Calculated properties

| Crystal | System | Theory | Remark | Total binding energy of the two coadsorbed reactants relative to the free molecules and surface (negative if bound) [eV] |
|---|---|---|---|---|
| a-Si₃N₄ with coverages of 4.3 nm⁻² for F and 4.3 nm⁻² for NH | etch step (*N)2(*NH)SiF + HF(g) + NH3(g) → (*N)2SiF2···*NH2 + NH3(g) (HF adding across the Si-N back bond (to *NH), with NH3 as the proton's relay), Si site, starting neighbours F 1.59 Å, N 1.69 Å, N 1.80 Å, N 1.84 Å, 1.16 nm² surface cell | RPBE//r²SCAN+rVV10 | not checked against measurements; one patch of a glass that a learned potential made; one site of one small amorphous model; the surface is metastable, as it has a lower form | -0.76 |